First-principles data

| Crystal | Symmetry | System | Theory | Result | experimental value |
|---|---|---|---|---|---|
| Se1 Si1 Zr1 | #129 | spin-orbit: if heavy | r2SCAN | minimum over directions of the phonon-limited resistivity ρ at 300 K (r2SCAN, with SOC correction if any) 15.27 micro-ohm cm; ρ_max/ρ_min over directions (r2SCAN, SOC-corrected where applicable) 3.84; phonon-limited electrical resistivity at 77 K from the Ziman formula 2.00 micro-ohm cm; (1/ρ)(dρ/dT) of the phonon-limited resistivity at 300 K in r2SCAN with any SOC correction 0.401 % per K; Drude momentum relaxation time of electrons at 300 K in r2SCAN, with any spin-orbit coupling correction included 58.0 fs; ωp (r2SCAN + SOC correction, if any) 2.04 eV | - |
| Lu2Y | P6/mmm | - | r2SCAN | compression modulus 43 GPa | - |
| BaPdF5 | C2/c | - | HSE06 | computed smallest valence-to-conduction band separation at the same k-point 3.00 eV | - |
| Ge3 P5 | #8 | - | HSE06 | net magnetization 0.00 μ_B/atom | - |
| Hf1 O6 Pt2 | #58 | - | r2SCAN | compression modulus 226 GPa | - |
| Ac1 O3 Sb1 | #161 | - | r2SCAN | compression modulus 24 GPa | - |
| wurtzite LiF(10-10) slab | - | - | r2SCAN | VBM depth below vacuum 8.20 eV | LiF (Fm-3m): ionisation energy 12 eV (photoemission threshold, Eg + Ea) |
| Ga1 H2 Hf1 Sb1 Ti5 | #123 | - | r2SCAN | net magnetization 0.00 μ_B/atom | - |
| ordered In₀.₇₅GaAl₀.₂₅Se₃S₂ | #1 | - | at 0 K, r²SCAN+rVV10 | largest component of the clamped Pockels tensor 1.53 pm/V; largest n³r at constant strain 23.1 pm/V; constant-strain n³r normalised by the permittivity along the field for the most favourable direction 2.77 pm/V | - |
| Hg1 Nb1 S2 | #26 | - | Meep, on r²SCAN+rVV10 | image contrast of the mask's dense lines 94.6 %; best focus (BF) difference between two pitches on the photomask 6.6 nm | - |
| ZnV4O11 | C2/m | - | r2SCAN | net magnetization 0.00 μ_B/atom | - |
| Ag1 Cl1 | #129 | - | r²SCAN+rVV10 | energy separation to the next conduction band at the CBM 1.90 eV; smallest energy separation to the next band among states near the valence band maximum 0.00 eV; mh* along the lightest direction 1.34 m_0; highest hole effective mass in any crystal direction 4.01 m_0; magnitude of the exchange splitting of the valence band edge 0.00 eV; vertical energy spacing from the valence band edge to the next band below 0.33 eV | - |
| Au1 Fe1 O2 | #92 | - | PBEsol+DMFT at 600 K with no U on the anions | E(α = 5 μm⁻¹) in DMFT (insulator) 2.8 eV; α(633 nm) from DMFT 0.0 per μm; DMFT reflectance at 633 nm 17 %; computed paramagnetic bandgap Eg in the dynamical mean-field theory optics calculation 2.0 eV; solar-weighted absorptance of the 200-nm-thick insulator film from dynamical mean-field theory 21 % | - |
| Be4 Fe5 Ru1 Si6 | #139 | - | r2SCAN | volume 10.0 Å³/atom | - |
| Cu1 O1 Pb1 Se1 | #129 | - | PBEsol | shear modulus G 19 GPa; elastic modulus 48 GPa | - |
| O4 V1 Zn2 | #74 | - | r²SCAN+U | mean free path at which the normalized cumulative κph reaches 0.5 at 300 K in r²SCAN+U BTE calculations 52.4 nm; Γ_4ph/Γ_total of heat-carrying phonons at 300 K (r2SCAN+U, BTE) 8.0 % | - |
| Pd3Se4 | C2/m | - | r²SCAN+rVV10, from the Fermi surface | average plasma frequency ωp 3.52 eV | - |
| ordered ScGa₀.₅Al₀.₅(210) slab | #225 | - | r²SCAN+rVV10 | surface energy γ 1.60 J/m² | - |
| brannerite-type CdV2O6 | C2/m | - | r²SCANh | E_form -2.31 eV per atom | - |
| KZr2Ni2Bi3 | P-3m1 | - | HSE06 | computed electronic band gap 0.00 eV | - |
| B4O3N2 | P1 | - | r²SCAN+rVV10 | volume 9.2 Å³/atom | - |
| Ga1 Mg3 O1 | #221 | - | PBEsol | volume 15.3 Å³/atom | - |
| La1 Rb1 S2 Se1 Tl2 | #11 | - | r²SCAN+rVV10 | net magnetization 0.00 μ_B/atom | - |
| Ba2 Nb1 O6 Tl1 | #166 | - | G0W0@r²SCAN, with spin-orbit coupling where it matters, at 300 K | DOS mass of electrons mde from G0W0 quasiparticle bands 1.12 m_0 | - |